First-principles data

Q: What does r2SCAN give for Mg$_{2}$Rh$_{5}$B$_{2}$Sb [P4/mbm]?
A: The colour CIELAB (L*) is 75, the colour CIELAB (a*) is 1, the colour CIELAB (b*) is 1 and the colour CIELAB (C*) is 2.

Q: What does r2SCAN give for ScNiRu [Imma]?
A: The colour CIELAB (L*) is 84, the colour CIELAB (a*) is 0.00, the colour CIELAB (b*) is 1 and the colour CIELAB (C*) is 1.

Task: estimate the r2SCAN+rVV10 result for La$_{4}$SbP$_{2}$Se [P2/m].
Answer: colour CIELAB (L*) 62, colour CIELAB (a*) 1, colour CIELAB (b*) -3 and colour CIELAB (C*) 3

Task: estimate the r2SCAN result for Ag5Al7 [Pmm2].
Answer: colour CIELAB (L*) 91, colour CIELAB (a*) 0.00, colour CIELAB (b*) 1 and colour CIELAB (C*) 1

Task: estimate the r2SCAN+rVV10 result for Y$_{6}$Te$_{3}$Se$_{2}$S [C2/m].
Answer: colour CIELAB (L*) 70, colour CIELAB (a*) 4, colour CIELAB (b*) 26 and colour CIELAB (C*) 27

Q: What does r2SCAN give for Mg$_{3}$Rh$_{2}$ZnIn$_{3}$ [P$\bar{6}$2m]?
A: The colour CIELAB (L*) is 81, the colour CIELAB (a*) is 6, the colour CIELAB (b*) is 3 and the colour CIELAB (C*) is 7.

Task: estimate the r2SCAN+rVV10 result for AgPtTe4 [P2/m].
Answer: colour CIELAB (L*) 86, colour CIELAB (a*) -1, colour CIELAB (b*) 1 and colour CIELAB (C*) 1

Task: estimate the r2SCAN result for Sr$_{2}$Ag$_{2}$Sn$_{3}$ [C2/m].
Answer: colour CIELAB (L*) 80, colour CIELAB (a*) 1, colour CIELAB (b*) 4 and colour CIELAB (C*) 4

Task: estimate the r2SCAN result for Th3Si2 [P4/mbm].
Answer: colour CIELAB (L*) 83, colour CIELAB (a*) 0.00, colour CIELAB (b*) 4 and colour CIELAB (C*) 4

Q: What does r2SCAN give for ω-Zr [P6/mmm]?
A: The colour CIELAB (L*) is 80, the colour CIELAB (a*) is 0.00, the colour CIELAB (b*) is -1 and the colour CIELAB (C*) is 1.

Q: What does r2SCAN give for La$_{3}$Pt$_{4}$In$_{4}$ [Immm]?
A: The colour CIELAB (L*) is 74, the colour CIELAB (a*) is 0.00, the colour CIELAB (b*) is -4 and the colour CIELAB (C*) is 4.

Q: What does r2SCAN give for Mg5In [Cmmm]?
A: The colour CIELAB (L*) is 95, the colour CIELAB (a*) is 0.00, the colour CIELAB (b*) is 0.00 and the colour CIELAB (C*) is 0.00.

Q: What does r2SCAN+U give for Ni(O$_{2}$)F [C222$_{1}$]?
A: The colour CIELAB (L*) is 50, the colour CIELAB (a*) is 31, the colour CIELAB (b*) is 4 and the colour CIELAB (C*) is 31.

Task: estimate the r2SCAN result for Ba2Pd4CuSn3 [P-4m2].
Answer: colour CIELAB (L*) 77, colour CIELAB (a*) 0.00, colour CIELAB (b*) 11 and colour CIELAB (C*) 11

Task: estimate the r2SCAN result for Co$_{2}$Ir$_{3}$ [R$\bar{3}$m].
Answer: colour CIELAB (L*) 89, colour CIELAB (a*) 0.00, colour CIELAB (b*) 5 and colour CIELAB (C*) 5

Task: estimate the r2SCAN result for Mg$_{5}$In$_{5}$Ga$_{2}$ [C2/m].
Answer: colour CIELAB (L*) 94, colour CIELAB (a*) 0.00, colour CIELAB (b*) 0.00 and colour CIELAB (C*) 0.00

Task: estimate the r2SCAN result for ZrZn$_{2}$Ga [P4/mmm].
Answer: colour CIELAB (L*) 74, colour CIELAB (a*) -6, colour CIELAB (b*) -5 and colour CIELAB (C*) 7

Task: estimate the r2SCAN result for Cu$_{2}$MgSbS$_{4}$ [I$\bar{4}$2m].
Answer: colour CIELAB (L*) 60, colour CIELAB (a*) -2, colour CIELAB (b*) 0.00 and colour CIELAB (C*) 2

Q: What does r2SCAN give for LaRh$_{2}$Ga$_{9}$ [P6/mmm]?
A: The colour CIELAB (L*) is 84, the colour CIELAB (a*) is 0.00, the colour CIELAB (b*) is -1 and the colour CIELAB (C*) is 1.

Q: What does r2SCAN give for Au$_{5}$Zn$_{6}$Ga [Cmmm]?
A: The colour CIELAB (L*) is 90, the colour CIELAB (a*) is -1, the colour CIELAB (b*) is 1 and the colour CIELAB (C*) is 1.

Task: estimate the r2SCAN result for TiNi$_{9}$Sn$_{2}$ [P4/mmm].
Answer: colour CIELAB (L*) 83, colour CIELAB (a*) 0.00, colour CIELAB (b*) 6 and colour CIELAB (C*) 6

Q: What does r2SCAN give for TaNb6Sn [Pm-3]?
A: The colour CIELAB (L*) is 82, the colour CIELAB (a*) is 0.00, the colour CIELAB (b*) is 2 and the colour CIELAB (C*) is 2.

Q: What does r2SCAN give for La$_{5}$Au$_{3}$ [P6$_{3}$/mcm]?
A: The colour CIELAB (L*) is 86, the colour CIELAB (a*) is 0.00, the colour CIELAB (b*) is 7 and the colour CIELAB (C*) is 7.

Q: What does r2SCAN give for Y$_{2}$RuIr$_{3}$P$_{4}$ [P$\bar{4}$m2]?
A: The colour CIELAB (L*) is 71, the colour CIELAB (a*) is 4, the colour CIELAB (b*) is -1 and the colour CIELAB (C*) is 4.